Computed values

- Ca2LaZn4Si4 [Immm]: r2SCAN plasma frequency 3.22 eV, rms Fermi velocity 4.37 ×10⁵ m/s, resistivity times mean free path 24.2 ×10⁻¹⁶ Ω m², lowest plasma frequency 2.07 eV, highest plasma frequency 3.87 eV, resistivity times mean free path along best axis 16.8 ×10⁻¹⁶ Ω m²
- FLa6P5 [C2/m]: r2SCAN+rVV10 plasma frequency 3.30 eV, rms Fermi velocity 6.13 ×10⁵ m/s, resistivity times mean free path 28.2 ×10⁻¹⁶ Ω m², lowest plasma frequency 3.06 eV, highest plasma frequency 3.44 eV, resistivity times mean free path along best axis 26.1 ×10⁻¹⁶ Ω m²
- RuTa8W2 [C2/m]: r2SCAN plasma frequency 5.02 eV, rms Fermi velocity 4.72 ×10⁵ m/s, resistivity times mean free path 10.1 ×10⁻¹⁶ Ω m², lowest plasma frequency 4.69 eV, highest plasma frequency 5.47 eV, resistivity times mean free path along best axis 8.55 ×10⁻¹⁶ Ω m²
- AgLa6Te8 [R-3]: r2SCAN+rVV10 plasma frequency 1.66 eV, rms Fermi velocity 2.80 ×10⁵ m/s, resistivity times mean free path 53.8 ×10⁻¹⁶ Ω m², lowest plasma frequency 1.41 eV, highest plasma frequency 2.07 eV, resistivity times mean free path along best axis 39.7 ×10⁻¹⁶ Ω m²
- CoAlSi [F-43m]: r2SCAN plasma frequency 6.80 eV, rms Fermi velocity 6.19 ×10⁵ m/s, resistivity times mean free path 6.93 ×10⁻¹⁶ Ω m²
- AuPdSc2 [P4/mmm]: r2SCAN plasma frequency 6.14 eV, rms Fermi velocity 6.31 ×10⁵ m/s, resistivity times mean free path 8.56 ×10⁻¹⁶ Ω m², lowest plasma frequency 6.09 eV, highest plasma frequency 6.25 eV, resistivity times mean free path along best axis 8.53 ×10⁻¹⁶ Ω m²
- GaLaYZn [F-43m]: r2SCAN plasma frequency 3.41 eV, rms Fermi velocity 3.83 ×10⁵ m/s, resistivity times mean free path 18.3 ×10⁻¹⁶ Ω m²
- Cu3MgSc4 [Pmmm]: r2SCAN plasma frequency 3.88 eV, rms Fermi velocity 3.71 ×10⁵ m/s, resistivity times mean free path 13.2 ×10⁻¹⁶ Ω m², lowest plasma frequency 3.55 eV, highest plasma frequency 4.40 eV, resistivity times mean free path along best axis 10.8 ×10⁻¹⁶ Ω m²
- Co3Ni [P21/m]: r2SCAN plasma frequency 6.24 eV, rms Fermi velocity 5.07 ×10⁵ m/s, resistivity times mean free path 8.78 ×10⁻¹⁶ Ω m², lowest plasma frequency 6.11 eV, highest plasma frequency 6.34 eV, resistivity times mean free path along best axis 7.54 ×10⁻¹⁶ Ω m²
- body-centered cubic arsenic: r2SCAN plasma frequency 13.15 eV, rms Fermi velocity 15.5 ×10⁵ m/s, resistivity times mean free path 4.45 ×10⁻¹⁶ Ω m²
- CaF12Fr2Zn3 [R-3m]: r2SCAN plasma frequency 1.22 eV, rms Fermi velocity 1.83 ×10⁵ m/s, resistivity times mean free path 65.3 ×10⁻¹⁶ Ω m², lowest plasma frequency 0.40 eV, highest plasma frequency 1.47 eV, resistivity times mean free path along best axis 45.8 ×10⁻¹⁶ Ω m²
- NbSn2 [P6222]: r2SCAN plasma frequency 2.71 eV, rms Fermi velocity 2.80 ×10⁵ m/s, resistivity times mean free path 21.3 ×10⁻¹⁶ Ω m², lowest plasma frequency 2.50 eV, highest plasma frequency 3.10 eV, resistivity times mean free path along best axis 19.3 ×10⁻¹⁶ Ω m²